DFT results

| Compound | Space group | Case | Method | Remark | Surface energy σ [J m-2] | lab value |
|---|---|---|---|---|---|---|
| Cs2TeO4 | Pnma | (112) surface | r2SCAN+rVV10 | - | 0.36 | - |
| Zr3FeN | Cmcm | (023) surface | DFT (r2SCAN) | - | 1.98 | - |
| LiMgIn | P6_3/mmc | (10-12) surface | DFT (r2SCAN) | - | 0.63 | - |
| Cu2GaBSe4 | I-4 | (101) surface | DFT (r2SCAN) | - | 0.39 | - |
| Mo2C | P-31m | (11-21) surface | DFT (r2SCAN) | - | 2.50 | - |
| pirquitasite (Ag2ZnSnS4) | I-4 | (213) surface | DFT (r2SCAN) | may be polar | 0.54 | - |
| Cs3AuO | P63/mmc | (10-10) surface | r2SCAN+rVV10 | - | 0.19 | - |
| AgCdGaTe3 | C222_1 | (010) surface | r2SCAN+rVV10 | - | 0.44 | - |
| Nb6MoRu | R-3m | (11-20) surface | r2SCAN+rVV10 | - | 2.79 | - |
| Sc3Mo4 | R-3m | (01-15) surface | DFT (r2SCAN) | - | 1.59 | - |
| bcc Fe | Im-3m | (321) surface | DFT (r2SCAN) | - | 2.61 | Fe (Im-3m): mean surface energy = 2.1 J/m² (generally measured just below the melting point) |
| anti-Ruddlesden–Popper Ca4Bi2O | - | (001) surface | r2SCAN+rVV10 | - | 0.53 | - |
| MnGe2 | I4/mcm | (112) surface | DFT (r2SCAN) | - | 1.01 | - |
| Ag2ZnGeSe2S2 | Pmn2_1 | (120) surface | DFT (r2SCAN) | - | 0.23 | - |
| KCoO2 | P4/nmm | (001) surface | DFT (r2SCAN) | - | 0.22 | - |
| TaCoP | Pnma | (012) surface | DFT (r2SCAN) | - | 2.28 | - |
| Ca2BiF | Cmcm | (130) surface | DFT (r2SCAN) | - | 0.44 | - |
| Ag2SiSe3 | P21/c | (001) surface | DFT (r2SCAN) | - | 0.18 | - |
| Fe5Ir3 | Cmmm | (111) surface | r2SCAN+rVV10 | - | 2.95 | - |
| Cs2NdP5O15 | Cc | (010) surface | DFT (r2SCAN) | - | 0.71 | - |
| K2CuTaSe4 | Fddd | (013) surface | r2SCAN+rVV10 | - | 0.28 | - |
| Cu2HfGa | Fm-3m | (311) surface | DFT (r2SCAN) | - | 1.70 | - |
| Co9Si4B2 | I-42m | (110) surface | DFT (r2SCAN) | - | 2.41 | - |
| Fe7Pt | Im-3m | (310) surface | DFT (r2SCAN) | - | 2.50 | - |
| Be2SnSiAs4 | I-4 | (123) surface | DFT (r2SCAN) | may be polar | 0.98 | - |
| ZrTaOs | Imma | (103) surface | DFT (r2SCAN) | - | 2.77 | - |
| BaZn | Pm-3m | (110) surface | DFT (r2SCAN) | - | 0.47 | - |
| NbIBr2Cl | C2/m | (31-1) surface | r2SCAN+rVV10 | - | 0.20 | - |
| TaWB | Cmcm | (101) surface | DFT (r2SCAN) | - | 3.38 | - |
| Y5Ga2O2 | Imma | (141) surface | DFT (r2SCAN) | - | 1.12 | - |
| Hf3Ni2Si3 | Cmcm | (130) surface, no spin | DFT (r2SCAN) | - | 2.10 | - |
| Dy2AlGe | Amm2 | (111) surface | DFT (r2SCAN) | - | 1.19 | - |